First-principles data

Crystal & Symmetry & Case & Method & Result \\
\hline
dipalladium silicide(10$\bar{1}$0) surface & P$\bar{6}$2m & 5.6 Å film & PET-OMat-S (machine-learned potential) & surface energy 1.39 J/m² \\
NbMoRu6 & P4/mmm & neutral C interstitial, under +2% of biaxial strain in the (001) plane, 32-atom cell & PBE & largest shift of a host atom 0.111 Å \\